[r²SCAN] normal Ge–Ge bond carrying an added O atom close to the Ge(001)/GeO2 interface, Ge side of interface 1, d = 1.1 Å (remark: one site in one model; one charge is only metastable; the same calculation in HSE06 missed its lab check): ε(0/-2) − E_VBM, Ge = 0.99 eV
[ωB97X-D3(BJ)] the transition state of the gas-phase oxygen transfer Rh(hfac)(CO) + N2O → RhO(hfac)(CO) + N2, singlet path; hfac: hexafluoroacetylacetonate: length of the breaking N–O bond = 1.59 angstrom, Mayer bond order (MBO) of the N–O bond being broken = 0.56, bond-forming Rh···O distance = 1.88 angstrom, Mayer bond order of the forming Rh-O bond = 0.93
[r²SCAN] Ir1 Si1 (Pnma, orthorhombic), Re diffusing interstitially, lattice parameters b < a < c (remark: not checked against measurements): migration energy along [010] = 2.20 eV, migration barrier in all three dimensions = 2.51 eV, transition-state solution energy of Re, highest saddle, vs. elemental bulk Re = 5.19 eV
[rev-vdW-DF2] Si(111), with one OH on each top Si atom, ordered monolayer of the aminosilane C10H17NSi (O-H* + R-SiMe2(NMe2) → O-SiMe2R* + HNMe2, R = phenyl), molecules packed at 2.23 per nm², 2 to a cell (remark: this kind of calculation missed its lab check; such tilts were far too large): average chain tilt angle with respect to the surface normal = 46 °
[PBEsol on HSE06 geometries] 3C-SiC, Mn atom occupying a Si lattice site, 3C polytype, charge -1, spin 2, about Cs symmetry, nucleus: C with 3 Si at 1.83 to 1.86 Å and 1 Mn at 2.01 Å, 2.01 Å from the atom with the most spin: ¹³C Fermi contact term a = -7.65 MHz, anisotropic ¹³C HFC A_aniso (A∥ = A_iso + 2A_aniso) = -0.91 MHz, net unpaired spin inside the atomic Voronoi polyhedron = 0.016 electrons
[TASK] SiO2/Si(111) interface with a nearby oxygen vacancy, 4.5 Å from interface 1 in a-SiO2, coordinated by 2 Si (remark: one site in one model; one charge is only metastable; the same calculation in HSE06 missed its lab check): ε(+2/+1) − E_VBM, Si = -0.99 eV, ε(+2/0) − E_VBM, Si = -1.57 eV, ε(+1/0) − E_VBM, Si = -2.15 eV
[HSE06] β-Si3N4, complex formed by a Si-on-N antisite defect and a Si-on-N antisite defect, charge -1, spin 1/2, on the N site with 3 Si at a mean 1.73 Å and the N site with 3 Si at a mean 1.73 Å, about C1 symmetry, nucleus: Si with 4 Si at 2.17 to 2.25 Å, part of the defect, 2.17 Å from the atom with the most spin (remark: this charge is never the stable one): net unpaired spin inside the atomic Voronoi polyhedron = 0.035 electrons, site-projected net spin of s character (PAW sphere) = 0.001 electrons, atomic p spin population ρp (PAW sphere) = 0.003 electrons, d-orbital spin population in the atom's PAW sphere = 0.006 electrons
[ωB97X-D3(BJ)] ligand-transfer intermediate in the gas-phase reaction NbF5 + Ga(CH3)3 → Nb(CH3)F4 + Ga(CH3)2F, singlet, with both the reactant and the product bonds: r(Ga–F) for the bond made in the reaction = 2.00 angstrom, MBO(Ga–F) for the bond formed during the reaction = 0.35
[r²SCAN] Al3 Ni2 (P-3m1, trigonal), phosphorus trapped by the aluminum vacancy, minimum-energy Al position, P coordination: 5 Ni + 6 Al (remark: not checked against measurements; includes the vacancy's move to another kind of site): interstitial P–vacancy binding energy without zero-point correction (positive = attractive) = 3.62 eV, binding energy Eb between the vacancy and the P interstitial (zero-point vibrations included, positive if binding is favourable) = 3.63 eV
[HSE06] an O vacancy near the interface of amorphous HfO2 on amorphous SiO2 (model 2), 0.3 Å into the amorphous HfO2 from interface 1 (remark: one site in one model; a metastable level; a lower structure may be missing; this method missed its lab check): Fermi level above the amorphous HfO2 VBM at which charge states +2 and +1 have equal formation energy = 4.38 eV
[r2SCAN on HSE06 geometries] Ga1 N1, Cd atom occupying a Ga lattice site, charge 0, spin 1/2, about Cs symmetry, nucleus: Ga with 4 N at 1.93 to 1.94 Å, 1.94 Å from the atom with the most spin, mean of 2 alike (remark: the isotropic part lacks core polarization; in a test radical the isotropic part was over 25% off the all-electron value): A_iso(⁶⁹Ga) = -76.3 MHz, dipolar hyperfine coupling T(⁶⁹Ga) (A∥ = A_iso + 2T) = 1.79 MHz
[r²SCAN] Al1 Fe1(111) slab (Pm-3m, cubic), 16.4 Å slab with stepped termination, surface cell a = 4.02 Å, b = 6.96 Å, outermost Fe site (remark: a lower, probably false magnetic state was set aside): QTAIM atomic charge = -1.12 e, shortest Fe-Al interatomic distance = 2.19 angstrom
[HSE06-D3(BJ)//r2SCAN+rVV10] ZrF4 (bulk) (C2/c), etch reaction ZrF4(s) + N2H4(g) → ZrF4(N2H4)(g) (remark: only r2SCAN+rVV10 has a lab check's verdict): overall energy of reaction per atom etched = 1.26 eV
[HSE06] O1 Zn1, Te atom occupying an O lattice site, charge +1, spin 1/2, about C1 symmetry, nucleus: O with 4 Zn at 1.94 to 2.00 Å, 3.21 Å from the atom with the most spin: ¹⁷O hyperfine coupling (Axx + Ayy + Azz)/3 = -18.5 MHz, anisotropic ¹⁷O hyperfine coupling constant b (A∥ = a + 2b) = -9.84 MHz, CQ(¹⁷O) = -1.63 MHz, EFG asymmetry parameter η = 0.29, net unpaired spin inside the atomic Voronoi polyhedron = 0.059 electrons, site-projected net spin of s character (PAW sphere) = 0.003 electrons
[r2SCAN on r2SCAN+rVV10 geometries] uncovered (111) face of CoSi2 with a terminal silicon–cobalt–silicon trilayer, reacted SnCl4 (split into Cl2Sn (on Co and Si) and 2 × Cl (on Co and Si)), adsorption density 0.91 nm⁻² (remark: other products may be lower): work function after adsorption = 4.81 eV
[HSE06-D3(BJ)//r2SCAN+rVV10] amorphous SiO2 surface with 1.4 free OH/nm², etch step (*O)Si(OH)3 + H2O(g) + H2O(g) → *OH + H2O(g) + Si(OH)4(g) (H2O breaking the last Si-O back bond, with a second H2O as the proton's relay; once the site has reacted with 2 H2O), Si site, reactant r(Si-O) = 1.62, 1.63, 1.63, 1.64 Å, rupture of the 1.64 Å bond, A_cell = 1.45 nm² (remark: not checked against measurements; one patch of a glass that a learned potential made; one site of one small amorphous model; the surface is metastable, as it has a lower form): co-adsorption energy of the two reactant molecules (negative if bound) = -2.25 eV, ΔE (separated reactants → separated products) = 0.93 eV, reaction energy from separated reactants to separated products at the most favorable site found = 0.79 eV, relative energy of the adsorbed product state (separated reactants = 0) = -0.74 eV, product desorption energy (total for both gas molecules) = 1.67 eV
[PBE0-D3(BJ)//ωB97X-D3(BJ)] the gas-phase ion-pair formation e⁻ + SbMe2(NEtMe) → SbMe2⁻ + NEtMe⁺ (rearranged) + e⁻ (remark: not checked against measurements): thermodynamic threshold (T = 0 K) = 6.59 eV
[CCSD(T)//ωB97X-D3(BJ)] gas-phase dissociative electron attachment e⁻ + Te(tBu)Cl → TeCl + tBu⁻ (remark: not checked against measurements): thermodynamic threshold (T = 0 K) = 2.15 eV
[RPBE on r2SCAN+rVV10 geometries] wurtzite-structured AlN(0001) thin film with ruthenium (0001) top and bottom electrodes shorted together, 8 cation planes thick, hcp Ru strained to fit the film, abrupt single-domain model, with 1/3 N added for each outermost cation at its top interface, at the top electrode (remark: the same calculation in r2SCAN+rVV10 missed its lab check; includes any change in the interface's bonding): change in the interfacial barrier EC − EF on ferroelectric switching (P away from minus toward the electrode) = -0.47 eV
[r²SCAN] amorphous oxide with a metal composition of In:Ga:Zn = 2:3:1, Ga atom (bonded to 4 O; 3.35 Å from the defect) at interstitial H (charge -1; as H on metal; nearest metals Ga at 1.6 Å, In at 1.9 Å, Ga at 2.9 Å, In at 3.3 Å and Ga at 3.4 Å) (remark: not checked against measurements; a learned potential made the glass; usually not the lowest form at this charge; includes a lasting rearrangement of the glass; without the cell's charged background, about 0.2 eV higher per unit of positive charge; with the core hole its sign may differ): initial-state contribution to the Ga 1s binding energy shift from the average over Ga atoms in the defect-free film = -0.23 eV, change in the atom's initial-state Ga 1s binding energy on introducing the defect = 0.09 eV
[HSE06 ΔSCF] Al2O3 on (0001) Al0.25Ga0.75N, O atom (bonded to 2 Al at 1.82 to 1.84 Å and 1 Ga at 1.91 Å; 3.7 Å from the defect's centre; 0.9 Å into the amorphous Al2O3 from the interface at the Ga face (0001) of Al0.25Ga0.75N) at interstitial H (charge +1; 0.7 Å into the amorphous Al2O3 from the interface at the Ga face (0001) of Al0.25Ga0.75N) in a stack (remark: atoms' shifts narrowly missed their lab check; one small model of the interface; the glass has partly ordered; a bond of the stack has broken): EB(O 1s, with defect) − EB(O 1s, same atom without defect) = 0.32 eV
[binary-encounter-Bethe (BEB) theory on G0W0 levels//ωB97X-D3(BJ)] gaseous SOCl, name: chlorooxosulfur (remark: not checked against measurements): electron energy at the peak of the ionisation cross section = 77 eV
[r2SCAN+rVV10 on rescaled rev-vdW-DF2 geometries] interstitial boron just below the silicon-terminated (111) surface of NiSi2, B areal density 2.0 nm⁻², energetically preferred site between 2.58 and 5.16 Å deep (remark: the same calculation in rev-vdW-DF2 missed its lab check on pure metals): energy of absorption per B atom from BH3 gas with release of 3/2 H2 gas (negative if exothermic) = 2.55 eV, energy relative to the B adatom = 1.59 eV
[B3LYP-D4/C-PCM with no outer waters] aqueous [ReO3(C4H5O6)(H2O)] complex, distorted octahedral, singlet, ligand bound by 1 alcohol O and 1 carboxyl O, protonated at alcohol O and carboxyl O ×2; ligand, in any protonation state: L-tartrate: bond length from Re to the ligand's alcohol O = 1.996 angstrom, r(Re–O_carboxyl) = 2.324 angstrom, shortest Re–O_oxo bond distance = 1.714 angstrom, longest bond length from Re to oxo = 1.724 angstrom, Re–O(water) bond distance = 2.305 angstrom